DFT results

DFT (r2SCAN) run on Y2Pd5Pt (Pbam, No. 55) finished: field gradient Vzz (Y) = 0.78 ×10²¹ V/m², field gradient's asymmetry (Y) = 0.01
r2SCAN+rVV10 run on Ca4NTe2 (I4/mmm, No. 139) finished: states at the Fermi level per eV per atom of its element (Ca 3d) = 0.63, states at the Fermi level per eV per atom of its element (N 2p) = 0.059, states at the Fermi level per eV per atom of its element (Te 5s) = 0.009, states at the Fermi level per eV per atom of its element (Te 5p) = 0.037
r2SCAN+rVV10 run on La2ThSe5 (Pnma, No. 62) finished: distance to the next valence band = 0.04 eV
r2SCAN+rVV10 run on NbS4I (C2/c, No. 15) finished: states at Fermi level with spin-orbit coupling = 0.07 per eV per atom
r2SCAN+rVV10 run on SrIr (P6_3/mmc, No. 194), 193Ir Mössbauer spectrum finished: mean isomer shift against Ir metal = 2.38 mm/s
r2SCAN with spin–orbit coupling run on Tl5SbSe4 (C2/m, No. 12) finished: valence spin splitting = 0.00 meV, valence spin splitting coefficient α = 0.00 eV Å, conduction spin splitting = 0.00 meV, conduction spin splitting coefficient α = 0.00 eV Å
DFT (r2SCAN) run on Ta8Nb21 (I4/m, No. 87) finished: states at the Fermi level per eV per atom of its element (Ta 5d) = 1.15, states at the Fermi level per eV per atom of its element (Nb 4d) = 1.16
DFT (r2SCAN) run on orthorhombic tin difluoride finished: gap slope with pressure = -4.9 meV/GPa, theoretical gap slope with log volume = 0.06 eV, theoretical least direct gap slope with log volume = 0.02 eV, hydrostatic bulk modulus = 11.5 GPa; vs measured: SnF2 (monoclinic, C2/c): bulk modulus 17.19 GPa (single crystal, 293 K, adiabatic, Hill average of single-crystal constants, ultrasonic pulse)
r2SCAN+rVV10 run on ScP2S6 (R3, No. 146) finished: resistivity times mean free path along worst axis = 124 ×10⁻¹⁶ Ω m²
DFT (r2SCAN) run on FeNi2Rh (I-4m2) finished: plasma frequency = 5.15 eV, rms Fermi velocity = 3.96 ×10⁵ m/s, resistivity times mean free path = 9.34 ×10⁻¹⁶ Ω m², lowest plasma frequency = 5.09 eV, highest plasma frequency = 5.26 eV, resistivity times mean free path along best axis = 8.51 ×10⁻¹⁶ Ω m²
DFT (r2SCAN) run on Rb2Pt3US6 (Fmmm) finished: band centre from the valence band top (filled shells, U 5f) = -0.82 eV, electrons per atom (filled shells, S 3p) = 4.6, band centre from the valence band top (filled shells, S 3p) = -3.61 eV
DFT (r2SCAN) run on ScZrS (P4/nmm, No. 129) finished: density = 4.64 g/cm³